Simulation summary

MgMnPd₆ (space group I4mm), (100) slab, 9.7 Å film by v2-sregTM → net moment 0.62 μB/atom